First-principles data

Calculations on SrCaLa2Pt (#123) with optB86b-vdW (remark: doubtful: it includes the strain energy of another functional's geometry) yield an E_f of -0.40 eV/atom. With r2SCAN meta-GGA, we obtain for Cd4Hg2Se2TeS3 (#5) an E_f of -0.56 eV/atom. Calculations on PbGe2SSe2 (#164) with r2SCAN meta-GGA yield an E_f of -0.28 eV/atom. Calculations on TiTaZrAl5 (P4/mmm) with DFT (PBEsol) yield an E_f of -0.37 eV/atom. Calculations on Rb2PbBrI3 (#71) with DFT (PBEsol) yield an E_f of -1.32 eV/atom. With HSE06 hybrid DFT, we obtain for Ni4BC (P4/mmm) an E_f of 0.12 eV/atom. Calculations on ordered NbTe0.25S1.75 (#156) with PET-MAD-S 1.6 (machine-learned potential) (remark: doubtful: it includes the strain energy of another functional's geometry) yield an E_f of -1.12 eV/atom. Calculations on MgScGa (P63/mmc) with DFT (PBEsol) yield an E_f of -0.47 eV/atom. With BEEF-vdW, we obtain for ordered CuSn0.5Ge0.5P2 (#82) an E_f of -0.01 eV/atom. Calculations on Pt2PdGe (#69) with optB88-vdW (remark: doubtful: it includes the strain energy of another functional's geometry) yield an E_f of -0.27 eV/atom. With r2SCAN meta-GGA, we obtain for Li2HgSiS3Te (Cm) an E_f of -0.87 eV/atom. With HSE06 hybrid DFT, we obtain for Ir2GaAl (P4/mmm) (remark: doubtful: it includes the strain energy of another functional's geometry) an E_f of -0.86 eV/atom.